Crystal & Case & Method & Remark & Result \\
\hline
Ru_2 cluster on the clean GaAs(110) surface & putative ground state, reactive adsorption included & r2SCAN+rVV10 & an atom lies within the surface; it reacts with the surface, and a lower structure may well be missing & minimum Ru–Ru distance within the cluster 2.73 Å; minimum distance to surface Ga atoms 2.32 Å; net atomic charge summed over the cluster, Bader method -0.52 e; net spin magnetisation of the cluster by Hirshfeld partitioning 0.0 μB; cluster–substrate binding energy excluding the relaxation of the detached cluster (positive = bound) 7.67 eV \\
supported Ru_4 cluster on bare c-TaN(100) with a distorted substrate & most stable horizontal arrangement & DFT (PBEsol) & a soft, vacancy-free slab, unlike the real crystal & minimum Ru–Ru distance within the cluster 2.39 Å; minimum distance to surface N atoms 2.04 Å; net atomic charge summed over the cluster, Bader method -1.13 e; net spin magnetisation of the cluster by Hirshfeld partitioning 0.0 μB; cluster–substrate binding energy excluding the relaxation of the detached cluster (positive = bound) 12.32 eV \\
Ru_4 cluster on α-cristobalite SiO$_{2}$(101) with 4.9 single silanols per nm² & most stable horizontal arrangement & r2SCAN+rVV10 & the flat form isn't level & minimum Ru–Ru distance within the cluster 2.23 Å; minimum distance to surface O atoms 2.23 Å; net atomic charge summed over the cluster, Bader method 0.10 e; net spin magnetisation of the cluster by Hirshfeld partitioning 0.0 μB; cluster–substrate binding energy excluding the relaxation of the detached cluster (positive = bound) 1.71 eV \\
2-atom Ru cluster on the bare, p(2×2)-reconstructed Ge(100) surface with buckled dimers & putative ground state, reactive adsorption included & r2SCAN+rVV10 & an atom lies within the surface; it reacts with the surface, and a lower structure may well be missing & minimum Ru–Ru distance within the cluster 2.96 Å; minimum distance to surface Ge atoms 2.31 Å; net atomic charge summed over the cluster, Bader method -0.80 e; net spin magnetisation of the cluster by Hirshfeld partitioning 0.0 μB; cluster–substrate binding energy excluding the relaxation of the detached cluster (positive = bound) 8.86 eV \\
Ru_6 cluster on the clean RuAl(110) surface & lowest in energy among the heaped or upright isomers & DFT (PBEsol) & - & minimum Ru–Ru distance within the cluster 2.37 Å; minimum distance to surface Ru atoms 2.37 Å; net atomic charge summed over the cluster, Bader method -1.87 e; net spin magnetisation of the cluster by Hirshfeld partitioning 0.0 μB; cluster–substrate binding energy excluding the relaxation of the detached cluster (positive = bound) 17.52 eV \\
Ru_3 on clean β-Mo$_{2}$N(001) & most stable horizontal arrangement & DFT (PBEsol) & - & minimum Ru–Ru distance within the cluster 2.55 Å; minimum distance to surface N atoms 1.92 Å; net atomic charge summed over the cluster, Bader method -1.07 e; net spin magnetisation of the cluster by Hirshfeld partitioning 0.0 μB; cluster–substrate binding energy excluding the relaxation of the detached cluster (positive = bound) 12.82 eV \\
Ru_2 on H-terminated Si(100)-(2×1), one H per dimer atom & putative ground state, reactive adsorption included & r2SCAN+rVV10 & an atom lies within the surface; it reacts with the surface, and a lower structure may well be missing & minimum Ru–Ru distance within the cluster 3.14 Å; minimum distance to surface Si atoms 2.23 Å; net atomic charge summed over the cluster, Bader method -1.68 e; net spin magnetisation of the cluster by Hirshfeld partitioning 0.0 μB; cluster–substrate binding energy excluding the relaxation of the detached cluster (positive = bound) 8.61 eV \\
a 3-atom Ru cluster on bare wurtzite ZnO(10-10) & lowest heaped or upright form & r2SCAN+rVV10 & - & minimum Ru–Ru distance within the cluster 2.29 Å; minimum distance to surface O atoms 2.08 Å; net atomic charge summed over the cluster, Bader method 0.39 e; net spin magnetisation of the cluster by Hirshfeld partitioning 5.9 μB; cluster–substrate binding energy excluding the relaxation of the detached cluster (positive = bound) 4.13 eV \\
4-atom Ru cluster on the Ta(110) surface & most stable horizontal arrangement & r2SCAN+rVV10 & - & minimum Ru–Ru distance within the cluster 2.81 Å; minimum distance to surface Ta atoms 2.40 Å; net atomic charge summed over the cluster, Bader method -3.34 e; net spin magnetisation of the cluster by Hirshfeld partitioning 0.0 μB; cluster–substrate binding energy excluding the relaxation of the detached cluster (positive = bound) 22.64 eV \\
Ru_2 cluster on the clean TiC(100) surface & lowest in energy among the heaped or upright isomers & r2SCAN+rVV10 & - & minimum Ru–Ru distance within the cluster 2.24 Å; minimum distance to surface C atoms 2.02 Å; net atomic charge summed over the cluster, Bader method 0.14 e; net spin magnetisation of the cluster by Hirshfeld partitioning 2.3 μB; cluster–substrate binding energy excluding the relaxation of the detached cluster (positive = bound) 3.52 eV \\
a 6-atom Ru cluster on monolayer 1T-SnS2 & lowest heaped or upright form & r2SCAN+rVV10 & - & minimum Ru–Ru distance within the cluster 2.35 Å; minimum distance to surface S atoms 2.19 Å; net atomic charge summed over the cluster, Bader method 1.40 e; net spin magnetisation of the cluster by Hirshfeld partitioning 5.3 μB; cluster–substrate binding energy excluding the relaxation of the detached cluster (positive = bound) 11.77 eV \\
adsorbed ruthenium cluster of 6 atoms on single-layer MoSe$_{2}$ & most stable horizontal arrangement & r2SCAN+rVV10 & - & minimum Ru–Ru distance within the cluster 2.24 Å; minimum distance to surface Se atoms 2.39 Å; net atomic charge summed over the cluster, Bader method 0.56 e; net spin magnetisation of the cluster by Hirshfeld partitioning 0.1 μB; cluster–substrate binding energy excluding the relaxation of the detached cluster (positive = bound) 4.38 eV \\